Simulation summary

At the PET-OMAD-S (machine-learned potential) level, Au3VTe4 in P-43m shows a longitudinal sound speed in the polycrystalline material of 2.339 km/s, a polycrystalline transverse sound velocity of 1.350 km/s and a Debye temperature ΘD from the average sound velocity of 143.4 K.

According to SevenNet-0 (machine-learned potential), cubic Au1 Cs3 O1 in Pm3̄m, no. 221 has a longitudinal sound speed in the polycrystalline material of 2.223 km/s, a polycrystalline transverse sound velocity of 1.159 km/s and a Debye temperature ΘD from the average sound velocity of 113.0 K.

According to DFT-PBEsol, orthorhombic Au1 Nb3 Ta1 in Cmmm, no. 65 has a longitudinal sound speed in the polycrystalline material of 4.515 km/s, a polycrystalline transverse sound velocity of 1.962 km/s and a Debye temperature ΘD from the average sound velocity of 254.9 K.

According to MACE-MPA-0 (machine-learned potential), cubic Al1 Cu1 Nb1 Ni1 in F4̄3m, no. 216 has a longitudinal sound speed in the polycrystalline material of 5.825 km/s, a polycrystalline transverse sound velocity of 2.735 km/s and a Debye temperature ΘD from the average sound velocity of 382.3 K.

At the DFT-PBEsol level, Ba4Au2CuAgAs4 in Imm2 shows a longitudinal sound speed in the polycrystalline material of 3.689 km/s, a polycrystalline transverse sound velocity of 2.108 km/s and a Debye temperature ΘD from the average sound velocity of 235.3 K.

According to DFT-PBEsol, monoclinic La2 Pd1 Sn3 in Cm, no. 8 has a longitudinal sound speed in the polycrystalline material of 3.786 km/s, a polycrystalline transverse sound velocity of 1.958 km/s and a Debye temperature ΘD from the average sound velocity of 221.1 K.

At the MACE-MPA-0 (machine-learned potential) level, cubic Nb1 Re2 V1 in Fm3̄m, no. 225 shows a longitudinal sound speed in the polycrystalline material of 5.935 km/s, a polycrystalline transverse sound velocity of 3.041 km/s and a Debye temperature ΘD from the average sound velocity of 408.6 K.

At the PET-OMAD-S (machine-learned potential) level, L21 ScCu₂In shows a longitudinal sound speed in the polycrystalline material of 4.643 km/s, a polycrystalline transverse sound velocity of 2.475 km/s and a Debye temperature ΘD from the average sound velocity of 328.5 K.

At the DFT-PBEsol level, orthorhombic Ge1 Mo1 Ni1 in Imma, no. 74 shows a longitudinal sound speed in the polycrystalline material of 6.227 km/s, a polycrystalline transverse sound velocity of 3.308 km/s and a Debye temperature ΘD from the average sound velocity of 469.8 K.

At the DFT (LDA) level, monoclinic H6 K1 Na4 Rb1 in C2/m, no. 12 shows a longitudinal sound speed in the polycrystalline material of 4.583 km/s, a polycrystalline transverse sound velocity of 2.757 km/s and a Debye temperature ΘD from the average sound velocity of 356.8 K.

According to PET-OMAD-S (machine-learned potential), monoclinic ordered In₀.₂₅Ga₀.₇₅N in Cm, no. 8 has a longitudinal sound speed in the polycrystalline material of 6.549 km/s, a polycrystalline transverse sound velocity of 3.565 km/s and a Debye temperature ΘD from the average sound velocity of 511.8 K.

According to DFT-PBEsol, orthorhombic Be1 Cd2 Mg1 Se2 Te2 in Cmm2, no. 35 has a longitudinal sound speed in the polycrystalline material of 3.796 km/s, a polycrystalline transverse sound velocity of 1.901 km/s and a Debye temperature ΘD from the average sound velocity of 210.7 K.